Computed values

ordered In0.6Ga0.4P [Imm2, #44]
functional: PET-MAD-S 1.6 (machine-learned potential)
shear modulus (Hill average): 37.63 GPa
Young's modulus (Hill average): 95.51 GPa
highest zone-centre vibration of the computed cell: 360.5 cm⁻¹
Poisson's ratio (Hill average): 0.269
Vickers hardness (empirical estimate): 5.682 GPa
longitudinal speed of sound in a polycrystal: 5.126 km/s

Y2Sc3N5 [Immm], (010) surface, 9.4 Å film
functional: PBEsol
remark: doubtful: it includes the strain energy of another functional's geometry
surface energy: 1.26 J/m²

InLi3 [I4/mmm, #139], (100) face, 6.3 Å film
functional: r2SCAN
remark: doubtful: it includes the strain energy of another functional's geometry
surface energy: 0.61 J/m²

CdCaI4 [P2/m, #10], two-dimensional structure, 1 layer
functional: PBE+D3(BJ)
ionization energy: 6.52 eV